Computed values

Ru/AlGaN₂(10-10) Schottky junction by r2SCAN with HSE06 band edges (remark: this method failed its lab check) => electron Schottky barrier 1.98 eV, hole Schottky barrier 2.20 eV
Ca/ZnO(10-10) Schottky junction by r²SCAN => interface energy -4.63 J m⁻²
Co₃Rh on a-SiO₂ by r2SCAN with HSE06 band edges (remark: a learned potential made the glass; doubtful) => hole Schottky barrier 4.906 eV
I41/a ZrGeO4(001) on Pnna GeAsSe(001) by r2SCAN+rVV10 with HSE06 band edges => valence band offset of ZrGeO₄ with respect to GeAsSe -2.05 eV, conduction band offset of ZrGeO₄ with respect to GeAsSe 1.50 eV
Cu₃Sn(100) on Ca₅P₃O₁₂F(10-11) by r2SCAN+rVV10 (remark: this method failed a lab check: work of separation) => work per unit area to separate the interface into two free surfaces 0.54 J m⁻²
NbP(101) on SiSe₂(010) by r2SCAN+rVV10 (remark: this method failed a lab check: work of separation) => work per unit area to separate the interface into two free surfaces 1.03 J m⁻²
Ru(0001) on CdTe(110) by r2SCAN+rVV10 => minimum interfacial distance 2.67 Å, interface dipole potential 1.21 eV
Y(0001)/single-layer BiOI junction by r2SCAN+rVV10 with HSE06 band edges (remark: the sheet didn't stay whole; this method failed a lab check: a barrier's change between two contacts, against spectra) => hole Schottky barrier 2.769 eV